Calculated properties

zinc at a Σ7 (0001) twist boundary in hexagonal close-packed ruthenium, substitutional at Ru site, 0.75 solute atoms/nm² / DFT (r2SCAN) / shortest Zn-Ru distance: 2.58 Å / Bader charge of the Zn solute: 0.30 e / expansion normal to the boundary, relative to the clean one: 0.00 Å